formula; case; theory; remark; O 1s binding energy shift without final-state effects, relative to the O average in the defect-free film [eV]; O 1s binding energy shift without final-state effects, relative to the same atom in the absence of the defect [eV]
amorphous oxide with a metal composition of In:Ga:Zn = 3:1:1; "O atom (bonded to 3 In and 1 Ga; 3.42 Å from the defect) at interstitial H (charge +1; as a hydroxyl; nearest metals Zn at 2.2 Å, In at 2.4 Å, In at 2.6 Å, Ga at 2.6 Å and In at 2.9 Å)"; DFT-r2SCAN; "not checked against measurements; a learned potential made the glass; without the cell's charged background, about 0.2 eV higher per unit of positive charge; with the core hole its sign may differ"; -0.13; 0.23
a-InGaO (In:Ga = 1:1); "O atom (bonded to 2 In and 1 Ga; 3.57 Å from the defect) at an O vacancy (charge +2; the missing O was bonded to 3 In and 1 Ga; nearest metals In at 2.0 Å, In at 2.1 Å, Ga at 2.3 Å, In at 2.5 Å and Ga at 3.3 Å)"; DFT-r2SCAN; "not checked against measurements; a learned potential made the glass; without the cell's charged background, about 0.2 eV higher per unit of positive charge; with the core hole its sign may differ"; -0.31; -0.01